We ran r2SCAN+rVV10 on a regular Si-O bond near the interface of amorphous SiO2 on β-Ga2O3(-201) (1.7 Å into the amorphous SiO2 from interface 1, total charge 0, reaction: Si-O + HF → Si-F + H-O) (remark: one path at one site in one model; the bonds that change differ from those named; an end point may not be fully relaxed; the top is that of the reactants' approach, before the bond breaks; not checked against measurements) and found that its energy of the transition state with respect to the neutral site plus free HF is 0.54 eV.

When an intact Al–O bond close to the Al2O3/GaN(0001) interface (1.1 Å into the amorphous Al2O3 from interface 2, the N face, (000-1), of GaN against Al2O3, total charge 0, reaction: among the atoms of Al-O + HF, a step that breaks Al-O and O-H and forms Al-O and O-H) is calculated with HSE06 (remark: one path at one site in one model; a more direct path may be much lower; not checked against measurements), the energy of the transition state with respect to the neutral site plus free HF is 2.45 eV.

We ran RPBE on an O vacancy near the interface of HfO2/SiO2 on Si0.5Ge0.5(001) strained to Si (0.3 Å into the Si0.5Ge0.5 from interface 1, the upper (001) face of Si0.5Ge0.5 against SiO2, total charge 0, reaction: Si-Si + HF → Si-F + H-Si) (remark: one path at one site in one model; an end point may not be fully relaxed; more than one step, with one saddle converged; not checked against measurements) and found that its energy of the transition state with respect to the neutral site plus free HF is 1.91 eV.